Simulation summary

Within HSE06 on r2SCAN geometries, an O atom (bonded to 2 In and 2 Zn at 1.94 to 2.40 Å) in amorphous indium-zinc oxide (2:1 In:Zn) (quenched structure 5, no defects) (remark: such values missed their lab check; a learned potential made the glass) is found to have a ¹⁷O quadrupole coupling constant (C_Q) of -2.73 MHz. An O atom (of a hydroxyl; neighbours Ga at 1.85 Å (which has 4 O), In at 2.35 Å (6 O), In at 2.49 Å (6 O); H at 1.013 Å; 1.01 Å from the defect) at interstitial H (charge +1; as a hydroxyl; nearest metals Ga at 2.4 Å, In at 2.8 Å, Ga at 2.8 Å, In at 3.0 Å and Ga at 3.1 Å) in amorphous indium-gallium oxide (1:2 In:Ga) was studied in HSE06 on r2SCAN geometries (remark: such values missed their lab check; a learned potential made the glass), where its ¹⁷O quadrupole coupling constant (C_Q) equals -4.60 MHz and its asymmetry parameter η of the electric field gradient tensor equals 0.51.